## βII-Li$_2$FeSiO$_4$, (110)-oriented surface, Fe termination above O, from the bulk band edges
DFT-HSE06 results
ionization potential: 4.7 eV

## GdTi$_6$Sn$_4$ (R$\bar{3}$m), (01$\bar{1}$2)-oriented surface, Sn termination above 2 Ti
DFT-r2SCAN results
γ$_{surf}$: 1.4 J/m2

## PtIn$_6$Ge$_2$O$_9$ (Fm$\bar{3}$m), hydrogen at an interstitial site
DFT-HSE06 results
E(1-/1+) - E$_{VBM}$: 2.32 eV
E$_{CBM}$ - E(1-/1+): 0.23 eV

## Ba2Ca(BO3)2 (C2/m), K on Ba's site
r2SCAN with HSE06 band edges results
remark: further charges may be stable
number of unpaired electrons in the 0 charge state: 1
number of unpaired electrons in the -1 charge state: 0.00

## AgCuCdGeSe$_4$ (I$\bar{4}$), cadmium on the silver site, at the allowed chemical potentials that minimize its formation energy
r2SCAN+rVV10 with HSE06 band edges results
formation energy (E$_F$ = E$_g$/2): 0.07 eV

## LaCuSb$_2$ (P4/nmm), (101)-oriented surface, Sb termination above CuSb
r2SCAN+rVV10 results
E$_{vac}$ − E$_F$: 4.3 eV

## La$_5$Sn$_3$ (I4/mcm), (100)-oriented surface, La termination above Sn
DFT-r2SCAN results
direction-averaged surface stress (tensile positive): 0.6 N/m

## SrBi$_2$Nb$_2$O$_9$ (Cmc2$_1$), (100)-oriented surface, a half-occupied layer of O termination above Bi, from the bulk band edges
DFT-r2SCAN results
ionization potential: 7.9 eV

## Ba$_4$TiP$_4$ (P$\bar{4}$3n), (100)-oriented surface, 4 Ba (out of Ba$_4$P$_2$) termination above 2 Ba, 2 P, 4 P and 3 Ti, from the bulk band edges
r2SCAN+rVV10 results
conduction band minimum below the vacuum level: 1.3 eV

## Ni$_2$GeSi (P2$_1$/m), dilute Hf dopant
DFT-r2SCAN results
remark: it replaces Si; with a chemical potential of -0.53 eV for the replaced atom
enthalpy of solution from the pure element: 0.10 eV

## Ga2SbP (I-42d), P on Sb's site, in the growth that favours it most
r2SCAN with HSE06 band edges results
formation energy (E$_F$ = E$_g$/2): 0.18 eV

## Ti$_2$KH$_2$F$_{11}$ (P-1), (110)-oriented surface, top layer F (out of 3 F), then H, F, 2 F (out of 3 F) and K
DFT-r2SCAN results
position of filled surface states above the valence band edge: 0.13 eV
direction-averaged surface stress (tensile positive): 0.1 N/m

## Mg$_2$Pt$_3$O$_8$ (C2/m), fluorine-on-oxygen substitution, crystallographic site 4i, (x, y, z) = (0.4, 0, 0.63)
r2SCAN with HSE06 band edges results
remark: further charges may be stable
zero-phonon line for electron capture in charge state +1: 1.57 eV
relaxation energy for electron capture in charge state +1: 0.78 eV
average vibrational quantum for electron capture by a centre of charge +1: 44 meV
HR factor S, lower limit (e⁻ capture, charge state +1): 17.8
classical nonradiative multiphonon (NMP) barrier for electron capture in charge state +1: 0.20 eV
peak emission energy E$_{em}$ for electron capture at charge +1 (if radiative): 0.78 eV

## BaCaZnP$_2$ (Cmc2$_1$), praseodymium-on-calcium substitution
r2SCAN+rVV10 with HSE06 band edges results
remark: 4f levels left out
E(0/1+) - E$_{VBM}$: 1.18 eV
E$_{CBM}$ - E(0/1+): 0.02 eV

## Sc(NH$_3$)Br$_3$ (P$\bar{1}$), (101)-oriented surface, H termination above H and Br, from the bulk band edges
r2SCAN+rVV10 results
conduction band minimum below the vacuum level: 3.5 eV

## zinc-blende CdSe (F-43m), Se migration by the interstitial mechanism, path: the easiest that leads in all three directions
r2SCAN+rVV10 on a learned potential's paths results
E$_m$ (3D): 0.23 eV